DFT results

DFT (PBEsol) gives a neutral zinc antisite on the lithium site (Zn$_{Li}$) in LiZn$_3$ [P6$_3$/mmc] (24-atom supercell, Zn-rich conditions) (remark: doubtful: it includes the strain energy of another functional's geometry) a formation enthalpy of -0.17 eV.

DFT (PBEsol) gives a neutral vacancy on the zirconium sublattice (V$_{Zr}$) in D023 zirconium trialuminide [I4/mmm] (32-atom supercell, Zr-rich conditions) a formation enthalpy of 2.94 eV.

PW91 gives a neutral vacancy on the silicon sublattice (V$_{Si}$) (site 5 of 5) in SnSi$_5$ [P31m] (36-atom supercell, Si-rich conditions) (remark: doubtful: it includes the strain energy of another functional's geometry) a formation enthalpy of 3.19 eV.

r2SCAN+rVV10 predicts that a neutral B vacancy in LiBO2 [P21/c] (32-atom cell, from the pure elements) (remark: doubtful: it includes the strain energy of another functional's geometry) has a formation enthalpy of 9.70 eV.

DFT (PBE) predicts that a neutral Zn vacancy in ZnCr2O4 [I41/amd] (28-atom cell, from the pure elements) has a formation enthalpy of 2.63 eV.

RPBE+D3 gives neutral hydrogen at an interstitial site (H$_{i}$) in SnSTe [P3m1] (24-atom supercell, referenced to the pure elements) (remark: doubtful: it includes the strain energy of another functional's geometry) a formation enthalpy of 0.67 eV.

DFT (PBEsol) predicts that a neutral Co vacancy in ThCoSi3 [I4mm] (25-atom cell, from the pure elements) has a formation enthalpy of 3.04 eV.

DFT-LDA gives a neutral vacancy on the nitrogen sublattice (V$_{N}$) (next to 3 Mo and 3 Nb) in Nb$_2$MoN$_3$ [P-6m2] (24-atom supercell, referenced to the pure elements) (remark: doubtful: it includes the strain energy of another functional's geometry) a formation enthalpy of 3.66 eV.

DFT (PBEsol) predicts that a neutral W-on-Mo antisite in W2MoSi6 [C222] (36-atom cell, from the pure elements) has a formation enthalpy of 0.61 eV.

DFT-LDA gives a neutral vacancy on the copper sublattice (V$_{Cu}$) (site 2 of 4) in InCu$_7$O$_4$ [P2/m] (24-atom supercell, referenced to the pure elements) (remark: doubtful: it includes the strain energy of another functional's geometry) a formation enthalpy of 0.10 eV.

DFT (PBE) gives a neutral iridium antisite on the germanium site (Ir$_{Ge}$) in Ir$_4$SiGe$_3$ [R3] (32-atom supercell, referenced to the pure elements) (remark: doubtful: it includes the strain energy of another functional's geometry) a formation enthalpy of 1.58 eV.

SCAN predicts that a neutral vacancy on the germanium sublattice (V$_{Ge}$) in SnSi$_3$CGe$_3$ [R3m] (32-atom supercell, referenced to the pure elements) (remark: doubtful: it includes the strain energy of another functional's geometry) has a formation enthalpy of 1.52 eV.

DFT (r2SCAN) gives a neutral selenium antisite on the gallium site (Se$_{Ga}$) (next to 1 Al, 2 S and 1 Se) in a sheet of AlGa$_5$Se$_3$S$_3$ (36-atom supercell, referenced to the pure elements) (remark: doubtful: it includes the strain energy of another functional's geometry) a formation enthalpy of 2.09 eV.

DFT (PBE) predicts that a neutral O vacancy (next to 1 O, 2 Si and 1 Sn) in SnGeSi2O8 [Cmmm] (24-atom cell, from the pure elements) has a formation enthalpy of 3.55 eV.

DFT (PBEsol) gives neutral hydrogen at an interstitial site (H$_{i}$) in Ti$_2$CN [R-3m] (28-atom supercell, referenced to the pure elements) (remark: doubtful: it includes the strain energy of another functional's geometry) a formation enthalpy of 1.16 eV.

MACE-MPA-0 (machine-learned potential) predicts that neutral copper at an interstitial site (Cu$_{i}$) in α-germanium nitride (28-atom supercell, N-rich conditions) has a formation enthalpy of 1.85 eV.

DFT-LDA gives a neutral native selenium interstitial (Se$_{i}$) in defect chalcopyrite zinc indium selenide (35-atom supercell, referenced to the pure elements) (remark: doubtful: it includes the strain energy of another functional's geometry) a formation enthalpy of 1.53 eV.

DFT (PBEsol) predicts that a neutral Se-on-Sn antisite in a sheet of SnSSe (under +2.4% of biaxial strain in its plane, 36-atom cell, from the pure elements) has a formation enthalpy of 1.71 eV.

DFT (PBE) predicts that a neutral lithium antisite on the niobium site (Li$_{Nb}$) in Li$_2$TaNbO$_6$ [R3] (40-atom supercell, referenced to the pure elements) (remark: doubtful: it includes the strain energy of another functional's geometry) has a formation enthalpy of 12.46 eV.

DFT-LDA predicts that a neutral Al vacancy in GaAlAsSb [R3m] (under +0.8% of biaxial strain in the (0001) plane (on the ordered crystal's own axes), 28-atom cell, from the pure elements) (remark: doubtful: it includes the strain energy of another functional's geometry) has a formation enthalpy of 3.44 eV.

DFT (PBEsol) predicts that a neutral N vacancy in LiNO3 [R-3c] (40-atom cell, from the pure elements) has a formation enthalpy of 2.96 eV.

MACE-MPA-0 (machine-learned potential) predicts that a neutral native oxygen interstitial (O$_{i}$) in Bi$_2$SO$_5$ [Aem2] (32-atom supercell, referenced to the pure elements) (remark: doubtful: it includes the strain energy of another functional's geometry) has a formation enthalpy of 0.51 eV.

DFT (r2SCAN) predicts that a neutral vacancy on the magnesium sublattice (V$_{Mg}$) in MgZnO$_2$ [R-3m] (64-atom supercell, referenced to the pure elements) has a formation enthalpy of 7.63 eV.

MACE-MPA-0 (machine-learned potential) predicts that a neutral N interstitial in LaGa2 [P6/mmm] (24-atom cell, Ga-rich) has a formation enthalpy of -0.95 eV.